Simulation summary

rhombohedral Sr2PtCu (space group No. 160) | MACE-MPA-0 (machine-learned potential) | heat of formation -0.49 eV/atom
rhombohedral ordered Sc0.5Ga0.5N (space group No. 166) | r2SCAN | lattice parameter a 3.119 angstrom | c lattice constant 14.87 angstrom | volumetric mass density 5.676 g/cm^3 | mean nearest-neighbour (NN) spacing 2.171 angstrom | minimum first-shell coordination distance d_min of Ga 2.155 angstrom | longest Ga bond length in the first coordination shell 2.155 angstrom
rhombohedral Na2LaO6I (space group No. 148), -2% biaxial strain in the (11-20) plane | PBEsol | calculated smallest direct gap 2.910 eV
monoclinic CdZn2Te3 (space group No. 9), -0.75% biaxial strain in the (001) plane | r2SCAN | ε(0) 10.6
monoclinic Cu2VTeS3 (space group No. 8), +0.75% biaxial strain in the (001) plane | HSE06+D3(BJ) | electronic density of states near the Fermi level (within about 0.2 eV) 0.337 states/eV per atom | E_strained − E_unstrained 0.687 meV atom⁻¹ | average in-plane stress (tensile positive) 0.705 GPa
NbPO5 (space group P4/nmm), on the lattice of NbAsO5 | r2SCAN | mean nearest-neighbour (NN) spacing 1.602 angstrom | average distance from the P site to its 4 nearest neighbors 1.539 angstrom
Pt8Ni2ZnHg (space group I4/mmm) | PBEsol | heat of formation -0.11 eV/atom
KNbS3 (space group Amm2) | SevenNet-0 (machine-learned potential) (remark: doubtful: it relaxed to a cell whose proportions differ from the given one's by over 8%) | heat of formation -0.99 eV/atom
FrCsPb2F6 (space group Fm-3m), -0.8% biaxial strain in the (111) plane | B3LYP | cell volume per atom 23.7 Å³ per atom
orthorhombic CoSi (space group No. 62), +1.2% biaxial strain in the (001) plane | LDA | electronic density of states near the Fermi level (within about 0.2 eV) 0.646 states/eV per atom
hexagonal LiAlS2 (space group No. 194) | r2SCAN | electron band mass 0.51 m_e
cubic LiCaCoH6 (space group No. 216), +2% biaxial strain in the (110) plane | PBEsol | lowest zone-center optical phonon frequency (negative if imaginary) 175.1 cm-1 | ⟨ε_∞⟩ 4.512 | long-wavelength refractive index n_∞ averaged over polarisation directions 2.124
tetragonal ordered Sn0.375Si0.625 (space group No. 121) | vdW-DF3-opt2 | cell volume per atom 25.5 Å³ per atom
trigonal Pd2Ga3 (space group No. 164) | optB88-vdW | electronic density of states near the Fermi level (within about 0.2 eV) 0.245 states/eV per atom
SrCdSn2O6 (space group R3) | PBEsol+D3(BJ) (remark: doubtful: it includes the strain energy of another functional's geometry) | enthalpy of mixing ΔH_mix from the R-3 end members CdSnO3 and SrSnO3 -3.396 meV atom⁻¹
trigonal GaSiCN (space group No. 156) | r2SCAN | cell volume per atom 10.8 Å³ per atom